RPBE//rev-vdW-DF2 run on the reaction CH2NH* → CH2* + NH* on Ru(0001) finished: energy barrier for the surface reaction from the adsorbed initial state = 1.18 eV, ETS − E(gas-phase reactant) = 0.13 eV
RPBE//rev-vdW-DF2 run on loss of one H atom from adsorbed SiH2Br to the Mo(321) surface, leaving SiHBr* and H* (remark: the saddle has no imaginary mode on a rigid slab) finished: energy barrier for the surface reaction from the adsorbed initial state = 0.00 eV